Computed values

Zn solutes at the symmetric Σ3 (111)[1-10] tilt boundary in bcc Mo, solute coverage 1.45 atoms/nm² by r2SCAN (remark: this method missed its lab check) => ΔE<sub>seg</sub> of the lowest-energy segregation site vs. the most stable bulk Mo site (negative = favourable) -0.61 eV
amorphous Si<sub>36</sub>N<sub>22</sub>C<sub>28</sub>H<sub>54</sub> (SiCN:H, [H] = 39 at.%), reaction Si-CH3 + HBr → Si-Br + CH4 of one molecule with one Si-CH3 bond, attack at the Si of one SiN2C2 unit, 1.87 Å bond picked for low final-state energy, leaving C attached to 3 H and 1 Si at 110°, 111° and 113° to this bond by transition-state theory on r²SCAN+rVV10 (remark: not checked against measurements; the glass is a bond-switching model; no tunnelling or back reaction) => log10(A/s⁻¹) at 900 °C (ZPE term included in A) 12.8
a free-standing (112) film of 8 cation layers cut from tetragonal (P42/nmc) HfO2, indexed on a 3.6 × 3.6 × 5.2 Å cell, with 2 H2O taken up on each face per 36 Å² cell by LDA on r²SCAN+rVV10 geometries (remark: not checked against measurements; it may have no barrier to the lower form; only metastable) => E<sub>rel</sub> w.r.t. monoclinic P21/c bulk and H<sub>2</sub>O(g) at 0 K 153.8 meV per cation
gaseous TiF4(PMe3)⁻, doublet, anion of: tetrafluoro(trimethylphosphine)titanium by ωB97X-D3(BJ) => θ<sub>max</sub>(F–Ti–P) 179 deg
a Si dangling bond (backed by two Si and one O) near the interface of HfO2/SiO2 on Si(001) (model 2), 0.5 Å into the Si from interface 4, the lower (001) face of Si against SiO2, total charge 0, reaction: Si• + H2 → Si-H + H by LC-ωPBE (remark: one path at one site in one model; the released atom ends up bonded, not free; the same calculation in HSE06 missed its lab check) => IS energy referenced to the separated reactants, neutral dangling bond and gas-phase H<sub>2</sub> 0.02 eV, relative energy of the transition state (zero: separated neutral dangling bond and H<sub>2</sub> gas molecule) 1.19 eV, FS energy referenced to the separated reactants, neutral dangling bond and gas-phase H<sub>2</sub> -0.29 eV, asymptotic reaction energy (separated reactants to separated products) 0.78 eV
monoclinic BiSbTe<sub>3</sub> (P2/m), La incorporated on the Bi sublattice, ordered alloy, chemical potentials referenced to the elemental phases by rev-vdW-DF2 with HSE06 band edges (remark: an unsure finite-size correction; not checked against measurements) => formation energy ΔE<sub>f</sub> with the Fermi level at the center of the bandgap -2.88 eV, defect charge state q (E<sub>F</sub> at midgap) 0.00 e
a-In–Ga–Zn–O with cation ratio In:Ga:Zn = 1:3:2, O atom (bonded to 3 Ga; 2.84 Å from the defect) at an O vacancy holding one H (charge +1; as H on metal; the missing O was bonded to 1 In, 1 Ga and 2 Zn; nearest metals Ga at 1.7 Å, Zn at 2.1 Å, Zn at 2.3 Å, In at 2.8 Å and Ga at 3.5 Å) by r2SCAN (remark: such values missed their lab check; a learned potential made the glass) => ¹⁷O NMR quadrupolar coupling parameter C_Q 6.16 MHz, quadrupole asymmetry parameter η 0.44
Si dangling bond with mixed back-bonding (two C, one N) near nitrided-SiO<sub>2</sub>-covered 4H-SiC(11-20), 0.6 Å into the 4H-SiC from interface 1, total charge 0, reaction: Si-H + H2O → Si-OH + H2 by r²SCAN+rVV10 (remark: one path at one site in one model; not checked against measurements) => initial state (IS) energy with the noninteracting neutral passivated defect and H<sub>2</sub>O gas molecule as the reference 0.11 eV, energy at the top of the reaction barrier, taking the isolated uncharged passivated site plus H<sub>2</sub>O in vacuum as zero 1.16 eV, relative energy of the final state (zero = neutral passivated site alone + H<sub>2</sub>O gas) -0.33 eV
single layer of SnS-type SnSe, at +2% strain along the armchair axis with the other axis held, in a form with the cell's two metals shifted opposite ways, on the polar form's lattice by r²SCAN+rVV10 (remark: not checked against measurements) => energy relative to the polar phase 80.85 meV per 4-atom cell
amorphous InGaZnO<sub>4</sub>, Ga atom (bonded to 4 O; 2.96 Å from the defect) at an O vacancy (charge 0; the missing O was bonded to 1 In, 1 Ga and 1 Zn; nearest metals Zn at 1.6 Å, Ga at 1.9 Å, In at 1.9 Å, Ga at 2.6 Å and Ga at 3.0 Å) by r2SCAN (remark: not checked against measurements; a learned potential made the glass; with the core hole its sign may differ) => ΔE<sub>B</sub>(Ga 1s, initial state) with respect to the pristine-film Ga average -0.12 eV, initial-state Ga 1s core-level binding energy shift relative to the same atom in the defect-free structure -0.06 eV
oxygen vacancy in amorphous mixed In–Zn oxide, metal ratio In:Zn = 1:1, 162-atom supercell, sample 2, E<sub>F</sub> at the CBM, referenced to ½O<sub>2</sub> by HSE06 (relaxed in HSE06) (remark: a learned potential made the glass; not checked against measurements) => combined formation (lowest) and long-range migration energy, E<sub>f</sub> + E<sub>b</sub>, in the +2 charge state 2.87 eV
SiH<sub>3</sub>SiHSiH<sub>3</sub>* → SiH<sub>3</sub>SiH* + SiH<sub>3</sub>* on Co/Si-terminated CoSi<sub>2</sub>(110) by optB88-vdW//rev-vdW-DF2 (remark: the same calculation in rev-vdW-DF2 missed its lab check; an adsorbate has partly split; the barrier may be far too high, as the path may not begin at the reactant's lowest pose; no saddle, as the path falls straight to the products) => barrier along the proposed path, relative to the adsorbed reactant 0.51 eV
orthorhombic Zr<sub>2</sub>Ni<sub>3</sub>Si<sub>4</sub> (Cmce), after r2SCAN structural relaxation, unit cell with a < c < b by PBEsol => areal ballistic conductance for transport normal to the (001) plane 0.376 ×10¹⁵ S/m², areal ballistic conductance for transport normal to the (100) plane 0.436 ×10¹⁵ S/m², areal ballistic conductance for transport normal to the (010) plane 0.251 ×10¹⁵ S/m², areal ballistic conductance for transport normal to the (110) plane 0.426 ×10¹⁵ S/m², areal ballistic conductance for transport normal to the (101) plane 0.417 ×10¹⁵ S/m², areal ballistic conductance for transport normal to the (011) plane 0.360 ×10¹⁵ S/m²
amorphous In-Ga-Zn oxide (In:Ga:Zn = 1:1:4), Zn atom (bonded to 4 O; 3.38 Å from the defect) at an O vacancy (charge 0; the missing O was bonded to 1 Ga and 2 Zn; nearest metals Ga at 1.5 Å, Zn at 1.7 Å, Zn at 1.7 Å, Zn at 3.4 Å and Zn at 3.4 Å) by r2SCAN (remark: such values missed their lab check; a learned potential made the glass; the sign means little, as η is near 1) => C_Q(⁶⁷Zn) 15.7 MHz, quadrupole asymmetry parameter η 0.92
scission of chemisorbed SiF<sub>3</sub>I into adsorbed SiF<sub>3</sub> and adsorbed I on CsCl-type RuSi(110) with Ru/Si termination by harmonic transition-state theory on r²SCAN+rVV10//rev-vdW-DF2 (remark: the same calculation in rev-vdW-DF2 missed its lab check on barriers) => log10 k<sub>fwd</sub> (s⁻¹) at 200 °C 8.7, log10 k<sub>fwd</sub> (s⁻¹) at 300 °C 9.3, log10 k<sub>fwd</sub> (s⁻¹) at 400 °C 9.8, 300 °C reverse rate constant per site at unit coverages, log10(k/s⁻¹) -4.2, reactive sticking coefficient at 300 °C (log10) -1.9
gaseous Si(iBu)Cl2⁻, singlet, anion of: dichloro(isobutyl)silicon by ωB97X-D3(BJ) => centre-to-ligand Si–C distance 1.934 Å, centre-to-ligand Si–Cl distance 2.219 Å, smallest angle between Si–C and Si–Cl bonds at the same Si atom 94 deg, θ<sub>max</sub>(C–Si–Cl) 95 deg, Cl–Si–Cl angle 98 deg
W(NtBu)2(NMe2)2 adsorbed on 4H-SiC(0001), with one OH on each top Si atom, adsorbed without dissociation, 0.56/nm² by r²SCAN+rVV10 (remark: an idealized termination) => min. nonbonded d(H···H), adsorbate-surface 2.04 Å
a shorted capacitor of polar (Pca21) Hf0.5Zr0.5O2 (001) between C-ended TiC(111) electrodes, 8 cation planes thick, ordered alloy, rock-salt TiC strained to fit the film, single domain, polarization counted from cubic fluorite by RPBE on r²SCAN+rVV10 geometries (remark: not checked against measurements; an electrode reconstructed; an interface reacted) => E<sub>z</sub> in the film (+z along the out-of-plane polarization) 1.2 MV/cm
Mn substituting for Al at the Σ3 (112)[1-10] symmetric tilt grain boundary in NiAl with the CsCl structure, substitutional at an Al site 1.3 Å from the GB plane, one solute per 0.80 nm² by r2SCAN (remark: not checked against measurements) => segregation energy relative to a substitutional site in bulk NiAl (negative = favorable segregation) -0.15 eV
zinc blende Ge<sub>0.5</sub>Si<sub>0.5</sub>, H incorporated on the Ge sublattice by DD-RSH-CAM => minimum H–Si interatomic distance in charge state +1 1.49 Å, H off-site displacement, q = +1 0.97 Å, minimum H–Si interatomic distance in charge state 0 1.50 Å, H off-site displacement, q = 0 0.98 Å, minimum H–Si interatomic distance in charge state -1 1.54 Å, H off-site displacement, q = -1 1.07 Å
(110)-oriented aluminum with a clean surface, 0.90 nm² supercell by rev-vdW-DF2//r²SCAN+rVV10 => Φ 4.26 eV
hexagonal BaAg<sub>2</sub> (P6/mmm), cell and coordinates from the r²SCAN meta-GGA by r²SCAN + Boltzmann transport with a constant relaxation time (remark: this method missed its lab check on Hall coefficients for a constant mean free path) => ordinary Hall effect (OHE) coefficient in a weak a-axis magnetic field at 295 K (negative for electrons) -4.39 ×10⁻¹⁰ m³/C, initial slope dρ_H/dB of the ordinary Hall resistivity at 295 K for B ∥ c (negative if electron-like) -4.89 ×10⁻¹⁰ m³/C, direction-averaged ordinary low-field Hall coefficient R<sub>H</sub> at 295 K (negative for electrons) -4.55 ×10⁻¹⁰ m³/C
gas-phase ion-pair formation e⁻ + SiCpMe3 → SiCpMe2⁺ + CH3⁻ + e⁻ by r²SCAN-D4//ωB97X-D3(BJ) (remark: not checked against measurements) => E<sub>th</sub> (thermochemical, 0 K) 9.23 eV
gas-phase abstraction MoO2(acac)2 + H → MoO2(CH3C(O)CHC(CH2)O)(acac) + H2, acac: acetylacetonate by ωB97M-V//ωB97X-D3(BJ) (remark: this method missed its lab check on transition metals' reaction enthalpies) => enthalpy of reaction at 298 K -42.6 kJ/mol, reaction Gibbs energy Δ<sub>r</sub>G at 100 °C and 1 bar -50.8 kJ/mol, reaction Gibbs energy Δ<sub>r</sub>G at 200 °C and 1 bar -53.3 kJ/mol, reaction Gibbs energy Δ<sub>r</sub>G at 300 °C and 1 bar -55.8 kJ/mol, reaction Gibbs energy Δ<sub>r</sub>G at 400 °C and 1 bar -58.4 kJ/mol